Simulation summary

1. BiNiPdSrSb (P4/nmm, #129): PBEsol cell volume per atom 22.3 Å³/atom
2. SrNaSb (P6_3/mmc, #194): PBEsol cell volume per atom 30.9 Å³/atom